When BaPb2Te2Se (Immm) is calculated with r²SCAN, the calculated lowest direct bandgap is 1.670 eV.